DFT results

In2SnS5 in #1 | r2SCAN+rVV10 shifted to the HSE06 gap | refractive index at 589 nm (at 31° from b): 2.34 | refractive index at 589 nm (at 55° from c): 2.53 | refractive index at 589 nm (at 24° from a): 2.61
monoclinic lead phosphate in #15 | r2SCAN+rVV10 shifted to the HSE06 gap | refractive index at 589 nm (at 31° from a): 2.05 | refractive index at 589 nm (along b): 2.07 | refractive index at 589 nm (at 19° from c): 2.08; vs observed: refractive index 1.9702 (single crystal, at 589 nm, in the basal plane)
RbTmMo2O8 in C2/c | r2SCAN shifted to the HSE06 gap | refractive index at 589 nm (at 62° from c): 2.19 | refractive index at 589 nm (at 22° from a): 2.24 | refractive index at 589 nm (along b): 2.25
CdAl2GeO6 in C2/c | r2SCAN shifted to the HSE06 gap | refractive index at 589 nm (at 5° from a): 1.73 | refractive index at 589 nm (along b): 1.75 | refractive index at 589 nm (nearly perpendicular to the ab plane): 1.80